DFT results

When a metal with a share of the trapped electrons at interstitial H (charge -1; with two electrons trapped on metals) in low-density a-InGaZnO4 (ρ = 5.24 g/cm³) is calculated with r²SCAN (remark: such values missed their lab check; a learned potential made the glass; some sites may ionize in a larger cell; most sites include a lasting rearrangement of the glass; most sites are probably less stable than at charge +1), the ⁶⁷Zn nuclear quadrupole coupling constant C_Q (mean absolute value, 5 sites with Zn in that position) is 24.8 MHz, the ⁶⁷Zn NMR quadrupolar coupling magnitude abs(C_Q), lowest of 5 Zn sites is 11.6 MHz, the highest absolute value of C_Q(⁶⁷Zn) across 5 Zn-occupied sites is 41.4 MHz and the 1σ dispersion in the magnitude of C_Q (e²qQ/h) for ⁶⁷Zn over 5 zinc sites is 11.2 MHz.

We ran LAK on r2SCAN geometries on the nearest metal to an H on metal at an O vacancy holding one H (charge -1; with two electrons trapped on metals) in amorphous multicomponent oxide with In, Ga and Zn cations in a mole ratio of 1:2:1 (remark: such values missed their lab check; a learned potential made the glass; some sites may ionize in a larger cell; some sites include a lasting rearrangement of the glass; most sites are probably less stable than at charge +1) and found that its ⁶⁷Zn nuclear quadrupole coupling constant C_Q (mean absolute value, 9 sites with Zn in that position) is 18.3 MHz, its ⁶⁷Zn NMR quadrupolar coupling magnitude abs(C_Q), lowest of 9 Zn sites is 8.1 MHz, its highest absolute value of C_Q(⁶⁷Zn) across 9 Zn-occupied sites is 27.6 MHz, its 1σ dispersion in the magnitude of C_Q (e²qQ/h) for ⁶⁷Zn over 9 zinc sites is 6.3 MHz, its mean magnitude of the nuclear quadrupole coupling constant C_Q of ⁶⁷Zn over the 5 sites bonded to 3 O and 1 H is 18.8 MHz and its mean magnitude of the nuclear quadrupole coupling constant C_Q of ⁶⁷Zn over the 4 sites bonded to 4 O and 1 H is 17.6 MHz.

We ran LAK on r2SCAN geometries on the metal atom (of those within 4 Å) whose 1s level changes most at interstitial H (charge +1) in amorphous In-Ga-Zn oxide (In:Ga:Zn = 2:2:1) (remark: such values missed their lab check; a learned potential made the glass; some sites include a lasting rearrangement of the glass) and found that its ⁶⁷Zn nuclear quadrupole coupling constant C_Q (mean absolute value, 11 sites with Zn in that position) is 24.4 MHz, its ⁶⁷Zn NMR quadrupolar coupling magnitude abs(C_Q), lowest of 11 Zn sites is 12.9 MHz, its highest absolute value of C_Q(⁶⁷Zn) across 11 Zn-occupied sites is 35.2 MHz and its 1σ dispersion in the magnitude of C_Q (e²qQ/h) for ⁶⁷Zn over 11 zinc sites is 6.6 MHz.

We ran r²SCAN on the nearest metal to an H on metal at an O vacancy holding one H (charge +1) in a-Ga-Zn-O (cation ratio Ga:Zn = 1:5) (remark: such values missed their lab check; a learned potential made the glass; some sites include a lasting rearrangement of the glass) and found that its ⁶⁷Zn nuclear quadrupole coupling constant C_Q (mean absolute value, 12 sites with Zn in that position) is 18.7 MHz, its ⁶⁷Zn NMR quadrupolar coupling magnitude abs(C_Q), lowest of 12 Zn sites is 3.9 MHz, its highest absolute value of C_Q(⁶⁷Zn) across 12 Zn-occupied sites is 32.1 MHz, its 1σ dispersion in the magnitude of C_Q (e²qQ/h) for ⁶⁷Zn over 12 zinc sites is 7.3 MHz, its mean absolute ⁷¹Ga quadrupolar coupling constant C_Q over 10 sites where that atom is Ga is 13.0 MHz and its lowest absolute value of e²qQ/h (C_Q) for ⁷¹Ga among 10 such sites occupied by gallium is 7.2 MHz.

We ran HSE06 on r2SCAN geometries on the nearest metal to an H on metal at an O vacancy holding one H (charge +1) in amorphous multicomponent oxide with In, Ga and Zn cations in a mole ratio of 2:1:2 (remark: such values missed their lab check; a learned potential made the glass; some sites include a lasting rearrangement of the glass) and found that its ⁶⁷Zn nuclear quadrupole coupling constant C_Q (mean absolute value, 8 sites with Zn in that position) is 21.9 MHz, its ⁶⁷Zn NMR quadrupolar coupling magnitude abs(C_Q), lowest of 8 Zn sites is 16.7 MHz, its highest absolute value of C_Q(⁶⁷Zn) across 8 Zn-occupied sites is 28.3 MHz, its 1σ dispersion in the magnitude of C_Q (e²qQ/h) for ⁶⁷Zn over 8 zinc sites is 4.1 MHz, its mean absolute ⁷¹Ga quadrupolar coupling constant C_Q over 9 sites where that atom is Ga is 15.8 MHz and its lowest absolute value of e²qQ/h (C_Q) for ⁷¹Ga among 9 such sites occupied by gallium is 7.3 MHz.

When a metal with a share of the trapped electrons at interstitial H (charge -1; with two electrons trapped on metals) in a-In-Zn-O (cation ratio In:Zn = 1:3) is calculated with r²SCAN (remark: such values missed their lab check; a learned potential made the glass; most sites may ionize in a larger cell; some sites include a lasting rearrangement of the glass; most sites are probably less stable than at charge +1), the ⁶⁷Zn nuclear quadrupole coupling constant C_Q (mean absolute value, 20 sites with Zn in that position) is 22.4 MHz, the ⁶⁷Zn NMR quadrupolar coupling magnitude abs(C_Q), lowest of 20 Zn sites is 10.1 MHz, the highest absolute value of C_Q(⁶⁷Zn) across 20 Zn-occupied sites is 43.1 MHz and the 1σ dispersion in the magnitude of C_Q (e²qQ/h) for ⁶⁷Zn over 20 zinc sites is 8.7 MHz.